Calculated properties

## Fe7Co (space group Pmmm), Al replacing Co, 1 of 4 replaced
MACE-MPA-0 (machine-learned potential) results
substitution energy: -0.39 eV